Calculated properties

* Er$_{3}$Cu$_{3}$Sb$_{4}$ (I-43d, No. 220): r2SCAN bulk modulus 86 GPa
* 2H-chromium disulfide: r2SCAN+rVV10 volume 16.9 Å³/atom
* CoNi$_{3}$Al$_{4}$ (Im-3m, No. 229): r2SCAN bulk modulus 174 GPa
* K$_{2}$Cu$_{7}$ZnS$_{6}$ (Cmm2, No. 35): r2SCAN shear modulus 19 GPa, Young's modulus 51 GPa
* Tm$_{4}$RuPt$_{11}$ (P4/m, No. 83): r2SCAN (remark: 4f moments left out) net magnetic moment 0.00 μB/atom
* Co2AlB2 (Cmmm): r2SCAN formation energy -0.26 eV/atom
* Mg$_{6}$Zn$_{7}$GaTe$_{7}$Se$_{7}$ (R3, No. 146): HSEsol theoretical band gap 1.40 eV
* Ag2Cd2InV3O12 (Cc), (110) surface: r2SCAN (remark: may be polar) surface energy 0.76 J/m2
* Cu$_{2}$Mg$_{2}$PH$_{4}$Cl$_{7}$ (Pc, No. 7): HSE06 theoretical band gap 4.04 eV
* eulytine (bismuth orthosilicate): r2SCAN, under hydrostatic pressure bulk modulus under hydrostatic pressure 65 GPa
* LiNi$_{8}$Ga$_{3}$O$_{16}$ (C2, No. 5): r2SCAN+U net magnetic moment 0.36 μB/atom
* PtHg (P4/mmm, No. 123), slab: large: r2SCAN adsorption energy of H by r2SCAN -0.45 eV, adsorption energy of S by r2SCAN -1.18 eV, adsorption energy of H less that of S by r2SCAN 0.73 eV
* Co21PdAl17Te2 (R3m): r2SCAN volume 12.2 Å³/atom
* (110)-oriented Cs$_{2}$MgGeSe$_{4}$ surface (I-42m, No. 121): r2SCAN+rVV10 semilocal ionisation energy 3.30 eV, semilocal electron affinity 0.90 eV
* LiSr4B3N6 (Im-3m): PBEsol density 3.91 g/cm³, energy above competing phases -37 meV/atom; vs expt.: density = 3.797 g/cm³ (cubic, X-ray density)
* Hf$_{2}$Pd$_{7}$Pt$_{6}$ (P6$_{3}$/mcm, No. 193): r2SCAN net magnetic moment 0.00 μB/atom